Simulation summary

Task: estimate the r2SCAN+rVV10 result for HfZr$_3$Ti$_2$N$_4$ in Cm.
Answer: N(E) within ~0.4 eV of E$_F$ 0.408 states/eV per atom